Computed values

monoclinic Ti₃Hf₂MgN₆ in C2/m, No. 12 | r²SCAN | principal component of the electric field gradient at the magnesium site -0.08 ×10²¹ V/m² | quadrupole asymmetry parameter for magnesium 0.93 | size of the Mg NMR quadrupolar coupling C_Q 0.405 MHz | max. NQR freq. (Mg) 0.109 MHz | principal component of the electric field gradient at the hafnium site -0.99 ×10²¹ V/m² | quadrupole asymmetry parameter for hafnium 0.61
orthorhombic SnRh₃LaB in Cmcm, No. 63 | r²SCAN | principal component of the electric field gradient at the boron site 0.63 ×10²¹ V/m² | quadrupole asymmetry parameter for boron 0.06 | size of the B NMR quadrupolar coupling C_Q 0.619 MHz | max. NQR freq. (B) 0.310 MHz
orthorhombic CrLuB₄ in Pbam, No. 55 | r²SCAN | principal component of the electric field gradient at the lutetium site -6.93 ×10²¹ V/m² | quadrupole asymmetry parameter for lutetium 0.59 | size of the Lu NMR quadrupolar coupling C_Q 585 MHz | max. NQR freq. (Lu) 121 MHz | principal component of the electric field gradient at the chromium site 2.15 ×10²¹ V/m² | quadrupole asymmetry parameter for chromium 0.75
monoclinic Sn₃AgSr₃ in C2/m, No. 12 | r²SCAN | principal component of the electric field gradient at the silver site 7.10 ×10²¹ V/m² | quadrupole asymmetry parameter for silver 0.32